formula  space group  system  functional  ΔEf [eV atom⁻¹]  observed
monoclinic TlBiS2  C2/m, No. 12  -  r2SCAN  -0.46  -
Pt3Rh6Se16  P2/m  -  r2SCAN+rVV10  -0.45  -
Ag2S  Cmcm  -  r2SCAN+rVV10  -0.11  Ag2S (acanthite, P21/c): formation enthalpy -32.6 kJ/mol, or -0.113 eV/atom (298.15 K)
rhombohedral TlBa2IrNb2O9  R-3m, No. 166  -  r2SCAN  -2.45  -
cubic Fe4Co3Ir  Im-3m, No. 229  -  r2SCAN  -0.20  -
monoclinic LiSrYMg3N4  Pc, No. 7  -  PBE0  -0.87  -
LiMg7Hg7TcSe8S8  Pm  -  r2SCAN+rVV10  -0.82  -
Na2Ni7O14  P-1  -  r2SCAN+U  -0.98  -
Y3Ga3Ir2O12  Ia-3d  -  r2SCAN  -2.42  -
Sn2Nb2O7  P1  -  r2SCAN+rVV10  -2.38  -
triclinic Cs8TaNbAs2S6  P1, No. 1  -  HSE06+D3  -1.18  -
La4GeN3  P21/m  -  r2SCAN  -1.35  -
hexagonal Ba3MgAu5  P6_3/mcm, No. 193  -  r2SCAN  -0.68  -
rhombohedral As2Te2Se  R-3m, No. 166  -  r2SCAN+D4  -0.04  -
Os2Ga5Si  P1  no spin  r2SCAN  -0.23  -
Mg10Ni3Pt27  I4/m  -  r2SCAN  -0.57  -
monoclinic V2O5  C2, No. 5  -  r2SCAN+rVV10  -2.46  V2O5 (Pmmn): formation enthalpy -370.6 kcal/mol (298.15 K)
hexagonal Mg2Zr3Sb3N  P6_3/mcm, No. 193  -  r2SCAN  -0.79  -
tetragonal Mg2Ni2Zn  I4/mmm, No. 139  -  r2SCAN  -0.14  -
BaSc2Zr2Sb2S  I4/mmm  -  r2SCAN  -1.17  -
rhombohedral Zr3Ti3ZnSb  R3, No. 146  -  r2SCAN+rVV10  -0.26  -
cubic Cs16TlAg8Bi7Br48  Fm-3m, No. 225  -  HSEsol  -1.23  -
tetragonal W7Mo4Tc2Pb  P4/nmm, No. 129  -  r2SCAN+rVV10  0.03  -
rhombohedral B2SeS  R3m, No. 160  -  HSE06  -0.32  -
NiAg2In6  P-3m1  -  r2SCAN  -0.10  -
SrLa3MgCoO8  Cm  -  r2SCAN+U  -3.14  -
orthorhombic CoRuAlSi  Pmmm, No. 47  -  r2SCAN  -0.61  -
tetragonal CsPt2CuSi  I-4m2, No. 119  -  r2SCAN  -0.12  -
trigonal NaLiMgTe2  P3m1, No. 156  -  optB86b-vdW  -0.98  -
monoclinic Sr24W8PN31  Cm, No. 8  -  r2SCANh  -1.10  -
Ti7Ni3Pt6N3  Pm-3m  -  PBEsol  -1.12  -
orthorhombic Mg5In2  Ibam, No. 72  -  r2SCAN+rVV10  -0.12  -